AlIn3O6 [Imm2] by DFT (PBEsol) => m_e* 0.19 mₑ
Rb₃HCl₂ [P-3m1] by DFT (PBEsol) => m_e* 0.46 mₑ
CuYCaTe₃ [P2₁/m] by r2SCAN meta-GGA => m_e* 0.38 mₑ
AgAuK₂O₄ [Amm2] by r2SCAN meta-GGA => m_e* 1.12 mₑ
GaIn₃Te₁₀ [Cm] by r2SCAN+D3(BJ) => m_e* 0.25 mₑ
BeZnGe2N4 [Ama2] by r2SCAN meta-GGA => m_e* 0.23 mₑ
NbTa₂Se₁₂I [P-42₁c] by HISS => m_e* 0.54 mₑ
Li₂TeI₆ [R-3] by rVV10 (remark: doubtful) => m_e* 0.89 mₑ
AlFrPo₂ [C2/c] by DFT (PBEsol) => m_e* 0.14 mₑ
BaScAgSe3 [P21/m] by r2SCAN meta-GGA => m_e* 0.55 mₑ
Sc2SbAsS6 [Pm] by HSE06+D3(BJ) => m_e* 0.66 mₑ
NaBa2O6At [Fm-3m] by DFT (PBEsol) => m_e* 0.43 mₑ
PbSnK₄Se₂Te₂ [Pm] by r2SCAN meta-GGA => m_e* 0.38 mₑ
zircon-type yttrium orthovanadate by LAK => m_e* 1.17 mₑ
SnAg₂BeTe₃S [P1] by DFT (PBEsol) => m_e* 0.22 mₑ
PtSrBaO₃ [C2/m] by DFT (PBEsol) (remark: doubtful) => m_e* 0.42 mₑ
SnPb2TeO4Br2 [Amm2] by HSE06 hybrid DFT => m_e* 0.32 mₑ
Lu₃Li₃Se₅S [Cm] by DFT (PBEsol) (remark: doubtful) => m_e* 0.38 mₑ
Ca8SnPbO10 [P4] by r2SCAN meta-GGA => m_e* 0.79 mₑ
Cs2GeI4 [I4/mmm] by r2SCAN+SOC => m_e* 0.14 mₑ
Ga₄InAlTe₃S₃ [Cm] by rev-vdW-DF2 => m_e* 0.30 mₑ
Zn8Te3Se5 [Cm] by r2SCAN+D3(BJ) => m_e* 0.21 mₑ
Bi₂Sc₂Sb₂Te₉ [Cm], freestanding sheet, 2 layers by rVV10 => m_e* 0.75 mₑ
Zn5SSe3Te [R3m] by r2SCAN meta-GGA => m_e* 0.14 mₑ